First-principles data

Q: What does rev-vdW-DF2 give for the band of the O-H stretch of hydrogen-bonded OH bonded to Si (one mode per cell) at the reacting site after the step O-H* + O-HfBr3* → (O)2HfBr2* + HBr (earlier: HfBr4 binds at O-H and loses Br as HBr) on amorphous SiO₂ surface carrying 4.1 × 10¹⁴ OH/cm² (1.5 nm² cell) (remark: one small patch, and a learned potential made the glass; the product may have lower forms)?
A: The mean length of the stretching bonds is 0.985 Å.